First-principles data

| Compound | Symmetry | Case | Functional | Remark | Result |
|---|---|---|---|---|---|
| clean TiN(100) | - | reaction [C2H5S]* + Ru(tmm)(CO)3 → [C2H5S]Ru(tmm)(CO)2* + CO (Ru(tmm)(CO)3 = tricarbonyl(trimethylenemethane)ruthenium) at a full inhibitor layer of ethanethiol (bound by EtSH → C2H5S* + ½ H2; 5.0 per nm²), at a gas pressure of 10 Pa, in a 1.78 nm² simulation cell | transition-state theory on rev-vdW-DF2//r²SCAN+rVV10 | not checked against measurements; an unconfirmed saddle; its electronic state is in doubt; other bonds change too; with estimated vibrations | Arrhenius activation energy of the reaction from the adsorbed state (250 °C) 2.15 eV; log10 of the rate constant of the reaction from the adsorbed state in s⁻¹ (250 °C) -9.4 |
| gaseous WOF2 | - | name: difluorooxotungsten | ωB97X-D3(BJ) | - | Hirshfeld charge on the W atom 0.66 e; Hirshfeld charge on the O atom -0.29 e; Hirshfeld charge on each F atom -0.18 e |
| CH3 adsorbed on Ru(0001) | - | - | optB88-vdW//rev-vdW-DF2 | the same calculation in rev-vdW-DF2 missed its lab check | adsorption energy (negative if bound) -2.33 eV; formation energy (against CH4(g) and H2(g)) 0.08 eV |
| Rb–Bi pair (neutral atoms, isolated) | - | lowest-energy state found, with respect to the isolated atoms | scalar-relativistic Hartree-Fock | not checked against measurements | interaction energy (0.8 Å apart) 729.0 eV; interaction energy (0.9 Å apart) 456.2 eV; interaction energy (1 Å apart) 294.5 eV |
| low-density a-InGaZnO4 model with ρ = 4.75 g·cm⁻³ | - | O atom (neighbours Ga at 1.92 Å (which has 4 O), In at 2.16 Å (5 O), In at 2.26 Å (5 O), In at 2.49 Å (5 O); 2.73 Å from the defect) at an O vacancy holding one H (charge +1; as H on metal; the missing O was bonded to 2 In, 1 Ga and 1 Zn; nearest metals Ga at 2.0 Å, In at 2.0 Å, In at 2.5 Å, Zn at 2.8 Å and Zn at 3.5 Å) | LAK ΔSCF on r²SCAN geometries | not checked against measurements; a learned potential made the glass; without the cell's charged background, about 0.2 eV higher per unit of positive charge | core-level O 1s binding-energy shift (relative to its element's mean in the defect-free film) 0.78 eV |
| N occupying the oxygen site in amorphous 4:1:1 In-Ga-Zn oxide | - | O site with Ga–O = 2.07 Å and In–O = 2.18, 2.19, 2.20 Å before defect formation, E_F = E_CBM, chemical potentials from ½N2 and ½O2 | HSE06 hybrid DFT | a learned potential made the glass; not checked against measurements, and a related check on crystals missed; a single hole may be bound too weakly; one site in one model | formation energy (charge 0) 4.98 eV |
| clean platinum (111) surface | - | reaction MoCl5 → MoCl4* + Cl* at a full inhibitor layer of ethanol (bound by EtOH → C2H5O* + ½ H2; 4.2 per nm²), less one molecule per cell,, 1.67 nm² supercell | optB88-vdW//r²SCAN+rVV10 | not checked against measurements; from a constrained structure, not a true saddle; the inhibitors move aside, over an unknown barrier | transition-state energy (relative to the separated reactants) -0.98 eV; activation barrier (from the adsorbed state) 0.49 eV; shift of the transition-state energy by the inhibitor (inhibited less uninhibited surface, each at its best site) 1.37 eV |
| 4H-silicon carbide | - | Mo_C, site 2b, first coordination shell 4 × Si, average site–Si distance 1.88 Å | r2SCAN meta-GGA | - | Bader charge of the Mo atom (defect charge +3) 0.29 e; Bader charge of the Mo atom (defect charge +2) 0.03 e; Bader charge of the Mo atom (defect charge +1) -0.18 e; Bader charge of the Mo atom (defect charge 0) -0.54 e; Bader charge of the Mo atom (defect charge -1) -0.35 e |
| free-standing (111) slab of polar orthorhombic (Pca21) HfO2 with 5 cation layers | - | polar axis: c, surface substitution: O by NH, 4 per face, cell area: 45 Å² | r²SCAN+rVV10 | not checked against measurements | mean cation Bader charge in cation layer 1 (counted from the polarization's positive face) 2.54 e; mean cation Bader charge in cation layer 2 (counted from the polarization's positive face) 2.66 e; mean cation Bader charge in cation layer 3 (counted from the polarization's positive face) 2.66 e; mean cation Bader charge in cation layer 4 (counted from the polarization's positive face) 2.63 e; mean cation Bader charge in cation layer 5 (counted from the polarization's positive face) 2.57 e |
| RuO(OH)(a) + H(a) → RuO(a) + H2O(a) on RuAl(100) (Al-terminated) | - | - | harmonic transition-state theory on RPBE//rev-vdW-DF2 | a lower path, on which other bonds change too, may exist; a lower minimum than the products' lies just after the saddle; only an estimate, as no saddle converged | log10 of the backward rate constant in s⁻¹ (300 °C, per site at unit coverages) 11.7 |
| a Ga dangling bond (backed by two As and one O) near the interface of Al2O3 on cation-terminated In0.5Ga0.5As(001) | - | 0.5 Å into the In0.5Ga0.5As from interface 2, the lower cation-terminated (001) face of In0.5Ga0.5As against Al2O3, total charge 0, reaction: Ga-H + H2O → Ga-OH + H2 | HSE06 + transition-state theory with a kT/h prefactor | one path at one site in one model; an end point may not be fully relaxed; more than one step, with one saddle converged; not checked against measurements | log10 of the zero-point-corrected forward rate per second (at 125 °C) 3.4; log10 of the zero-point-corrected forward rate per second (at 400 °C) 7.5 |
| gas-phase dissociation RhCp(CO)(py)⁺ → RhCp(CO)⁺ + pyridine | - | py: pyridine | ωB97M-V//ωB97X-D3(BJ) | not checked against measurements | dissociation energy at 0 K 2.24 eV |
| a-InGaZnO (In:Ga:Zn = 2:1:3) | - | Zn atom (bonded to 5 O; to 4 O without the defect; 3.95 Å from the defect) at interstitial H (charge +1; as a hydroxyl; nearest metals Zn at 2.3 Å, Zn at 2.4 Å, Ga at 2.5 Å, In at 2.9 Å and In at 2.9 Å) | r2SCAN meta-GGA | not checked against measurements; a learned potential made the glass; without the cell's charged background, about 0.2 eV higher per unit of positive charge; with the core hole its sign may differ | initial-state Zn 1s binding-energy shift (relative to its element's mean in the defect-free film) 0.10 eV; initial-state Zn 1s binding-energy shift (relative to the same atom without the defect) -0.16 eV |
| amorphous SiO2 (densified) | - | one He atom, at rest in the lowest-energy site of one cell, centered 2.86 Å from the nearest atom of the pristine glass, shortest contact He–O 2.87 Å | r²SCAN+rVV10 | the glass is a bond-switching model | Bader charge of He -0.01 e; largest displacement of an atom of the glass 0.01 Å; strain energy of the glass 0.00 eV |
| clean molybdenum (110) surface | - | reaction [CH3S]* + Mo(CO)6 → [CH3S]Mo(CO)5* + CO at a full inhibitor layer of methanethiol (bound by MeSH → CH3S* + ½ H2; 7.8 per nm²), at a gas pressure of 10 Pa, in a 1.54 nm² simulation cell | transition-state theory on rev-vdW-DF2//r²SCAN+rVV10 | not checked against measurements; from a constrained structure, not a true saddle; with estimated vibrations | Arrhenius activation energy of the reaction from the adsorbed state (250 °C) 2.04 eV; log10 of the rate constant of the reaction from the adsorbed state in s⁻¹ (250 °C) -10.6; log10 of the reaction probability per collision (250 °C) -24.5 |
| SiH2I on the Si-terminated (111) surface of C54-phase TiSi2 | - | - | rev-vdW-DF2 | this method missed its lab check | formation energy (against SiH4(g), HI(g) and H2(g)) -1.49 eV |
| a-InGaZnO (In:Ga:Zn = 2:1:2) | - | O atom (bonded to 3 In and 1 Ga; 2.99 Å from the defect) at an O vacancy holding one H (charge -1; as H on metal; the missing O was bonded to 1 In, 1 Ga and 1 Zn; nearest metals Ga at 1.9 Å, Zn at 1.9 Å, In at 2.2 Å, In at 3.5 Å and Ga at 3.5 Å) | HSE06 on r²SCAN geometries | such values missed their lab check; a learned potential made the glass; it may ionize in a larger cell; metals trap two of the electrons, and in HSE06 such forms are almost never as stable as charge +1 | quadrupole coupling C_Q of ¹⁷O 3.14 MHz |
| splitting of CCHCH2CCCHCHC* into co-products CHCCCH2CHC* and CHC* on the (211) face of rhodium | - | - | optB88-vdW//rev-vdW-DF2 | the same calculation in rev-vdW-DF2 missed its lab check | activation barrier from the adsorbed reactant 1.29 eV |
| dimolybdenum nitride | I4_1/amd, #141 | randomly distributed substitutional H on N sites, concentration 36% on the nitrogen sublattice, 12.0 per 100 sites overall | GGA-PBEsol | the perfect host distorts too; even the perfect host changes shape in PBEsol, so it may not keep this structure | density 9.72 g/cm³; volume change from the perfect crystal with as many sites (uncertain by 0.5 points or more) -3.6 % |
| gaseous CF2BrCF2Br | - | name: 1,2-dibromotetrafluoroethane | r²SCAN-D4//ωB97X-D3(BJ) | this method's mean absolute error is over its lab check's limit | vertical ionization energy 10.61 eV |
| (0001)-oriented wurtzite-type AlN between Ru(0001) electrodes at zero bias | - | 8 cation planes thick, hcp Ru strained to fit the film, abrupt single-domain model | PBEsol in Quantum ESPRESSO on r²SCAN+rVV10 geometries | not checked against measurements; sensitive to the k-mesh | out-of-plane electric field in the film (negative if it opposes the polarization) 1.1 MV/cm |
| the gas-phase reaction W(CO)5(PF3) → W(CO)5 + PF3 | - | - | CCSD(T)//PBE0-D3(BJ) | - | bond dissociation enthalpy at 298 K 182.6 kJ/mol |
| free-standing (100) film of 7 cation layers cut from body-centred tetragonal (P42/mnm) GaN | - | Miller indices referred to a 5.5 × 5.5 × 3.2 Å cell, clean surface | r²SCAN+rVV10 | not checked against measurements | mean cation Bader charge in cation layer 1 (counted from the surface, mean of both faces) 1.60 e; mean cation Bader charge in cation layer 2 (counted from the surface, mean of both faces) 1.63 e; mean cation Bader charge in cation layer 3 (counted from the surface, mean of both faces) 1.63 e; mean cation Bader charge in cation layer 4 (counted from the surface, mean of both faces) 1.63 e |
| gallium- and antimony-doped TiO2 anatase (1 Ga and 1 Sb in place of titanium in 8 formula units) | - | lowest-energy config. found, stress = 0, SG P-42m, ideal anatase axes, a ≤ b | DFT-LDA | not checked against measurements | lattice constant a 3.744 Å; lattice constant b 3.744 Å; lattice constant c 9.687 Å; volume per formula unit 33.95 Å³ |
| [Co(NO3)(OH)(H2O)4](aq) | - | octahedral, quartet, ligand bound by 1 O; ligand, in any protonation state: nitrate | B3LYP-D4/C-PCM with 12 explicit outer waters | - | mean bond length from Co to the ligand's O 2.232 Å; mean bond length from Co to hydroxide 2.011 Å; mean bond length from Co to water 2.160 Å; number of hydrogen bonds donated to the outer waters 7; number of hydrogen bonds accepted from the outer waters 7 |
| dissociative attachment process e + AlH(CF3) → H⁻ + Al(CF3) in the gas phase | - | - | ωB97M-V//ωB97X-D3(BJ) | not checked against measurements | thermochemical threshold energy at 0 K 0.95 eV |
| a-InGaZnO (In:Ga:Zn = 4:2:3) | - | O atom (bonded to 2 In and 2 Ga; 2.86 Å from the defect) at an O vacancy holding two H (charge 0; as two H on metals; the missing O was bonded to 3 In and 1 Zn; nearest metals Zn at 2.1 Å, In at 2.2 Å, In at 2.3 Å, In at 2.5 Å and Zn at 3.1 Å) | r2SCAN meta-GGA | such values missed their lab check; a learned potential made the glass | quadrupole coupling C_Q of ¹⁷O 1.78 MHz; field-gradient asymmetry η 0.69 |
| silicon-I | - | Al_Si-V_Si complex, total spin moment of 1 μB in the 0 charge state and 2 μB in the -1 charge state | HSE06 hybrid DFT | the spin is unsure; such barriers missed their lab check, and real ones can be far lower | classical capture barrier from the configuration-coordinate curves (electron capture at charge 0) 0.59 eV |
| reaction HONO(g) + e⁻ → NO2⁺(g) + H⁻(g) + e⁻ | - | parent molecule: nitrous acid | B2GP-PLYP-D3(BJ)//ωB97X-D3(BJ) | not checked against measurements | thermochemical threshold energy at 0 K 12.09 eV |
| Pca2₁ Hf0.5Zr0.5O2 with 6.25% Ge on the cation sites | - | (111) film, biaxial strain ε = +1%, one quasi-random cation arrangement in a Hf15Zr15Ge2O64 cell | r²SCAN+rVV10 | not checked against measurements | mean static permittivity (at fixed strain) 25.3; static permittivity normal to the film (at fixed strain) 25.4; mean optical permittivity 4.84; static permittivity along the long axis a (at fixed strain) 19.8; static permittivity along b (at fixed strain) 28.0; static permittivity along the polar axis c (at fixed strain) 28.2 |
| hydroxylated wurtzite ZnO(0001), with 5.6 bridging OH per nm² | - | band of the Mo-O stretch of O bonded to Mo (one mode per cell) at the reacting site after the step O-H* + MoO2Cl2 → O-MoO2Cl* + HCl, 1.1 nm² cell | r²SCAN+rVV10 | such values missed their lab check in r2SCAN+rVV10; the slab has an unscreened polarization field; the product may have lower forms | harmonic wavenumber 1004 cm-1; harmonic wavenumber with D in place of H 1003 cm-1 |
| the third intermediate in the aqueous cleavage of the Si-O bond of SiF3-OSiH3 (a cluster model of SiO2) by acid hydrolysis with H3O⁺ | - | 3 further explicit waters, etchant at 1 mol/L, associative path; at this point: adduct | ωB97M-V/SMD//B3LYP-D4 | - | Si-O Wiberg bond order (bond to the leaving group) 0.44; intrinsic atomic orbital charge on the central Si 2.04 e; intrinsic atomic orbital charge on the leaving O -0.87 e |